Simulation summary

| formula | space group | method | result |
|---|---|---|---|
| CdHg5Te6 | C2 | PBE | unit-cell edge length a 22.00 Å; b-axis length 4.791 Å; lattice parameter c 7.959 Å; crystal density 7.848 g/cm³; average nearest-neighbor distance 2.751 Å; β angle of the conventional unit cell 108.4 ° |
| CrTaS4 | P-6m2 | optB88-vdW | formation enthalpy -1.07 eV atom⁻¹ |